First-principles data

compound; symmetry; case; theory; remark; calculated bandgap energy [eV]; experimental value
BaCu2O2; I41/amd; -1% uniaxial strain along [100]; LDA; -; 1.38; -
silver thioarsenate (Ag₃AsS₄); No. 31; at 1.5 GPa; HSE06; -; 1.76; -
Ga2SbPAs2; Imm2; on the lattice of Ga2AlPAs2; HSE06; -; 0.00; -
Al4 Ni2 Ru1; No. 160; -; optB88-vdW; -; 0.00; -
La1 Lu1 Mg1 O4; No. 39; at 6 GPa; PBEsol; -; 3.89; -
anosovite-type tantalum(V) nitride; -; +4.5% shear strain between [001] and [010]; PBE0; doubtful: the step to a band edge, which was taken from another method's bands, may not hold here; 2.89; -
α-nickel molybdate; -; +0.8% biaxial strain in the (001) plane; HSE06; -; 4.21; unstrained NiMoO4 (C2/m): band gap 2.0 eV
Ag1 Ir1; No. 221; -; HSE06; -; 0.00; -
C₁₀H₈N₂S₂; No. 14; at 1.5 GPa; PBEsol+D3(BJ); -; 2.63; -
C₈H₁₀N₂O₆; No. 1; -; MS1; -; 3.30; -
As2 O6 Ra1; No. 162; +0.8% uniaxial strain along [1-100]; B1WC; -; 4.93; -
Al2 B3 N7 Sc2; No. 44; -; vdW-DF-C09; -; 1.30; -
In3N2As; I-4m2; -; LDA; -; 0.00; -
Si5CSn4; R3m; -; optPBE-vdW; -; 0.00; -
As1 In1 Pd2 Zr2; No. 122; -; mBEEF; -; 0.63; -
Cd2 S3 Se3 Zn4; No. 156; -; HSE12s; -; 1.85; -
Co1 In2 Sn1; No. 216; -; HISS; -; 0.00; -
As1 Li1 S1 Se1; No. 8; -; HSE03; -; 0.86; -
Fr9Bi2Sb; Immm; -; HSE06; -; 0.18; -
Au1 La1 Te2; No. 7; -; HSE06; -; 1.96; -
As1 Bi1 P4 Y6; No. 12; +0.8% uniaxial strain along [001]; HSE06; -; 0.00; -
Ba3 Ga4 Si2; No. 12; -; r2SCAN; -; 0.00; -
Au2InBi; P4/mmm; -0.75% uniaxial strain along [100]; HSEsol; -; 0.00; -
ordered Hf₀.₂₅Zr₀.₅Ti₀.₂₅N; No. 47; -; r2SCAN; -; 0.00; -
W2MoVTe8; P3m1; -; r2SCAN+rVV10; doubtful: the gap is so narrow that the bands may be crossed or inverted; 0.11; -
Cu6 Ni1; No. 12; -0.75% uniaxial strain along [010]; HSE06; -; 0.00; -
Ba3 Ge2 Si2; No. 71; -; HSE06; -; 0.00; -
In4Sn4BiSb3; Cm; -; HSE06; -; 0.00; -
ordered Al₀.₅Ga₀.₅N; No. 156; P3m1 order with 12% unlike pairs; r2SCAN0; -; 4.77; -
ordered Ba₀.₅Sr₀.₅Bi₂O₆; No. 12; +0.8% biaxial strain in the (001) plane; r2SCAN; -; 1.74; -
Cd1 Cu2 Se1 Sn1 Te3; No. 8; -; HSE06; -; 0.64; -
bismuth telluride (Bi₂Te₃); No. 164; +2% biaxial strain in the (0001) plane, other dimensions held; HSE06+D3; -; 1.04; unstrained Bi2Te3 (trigonal, R-3m): band gap 0.13 eV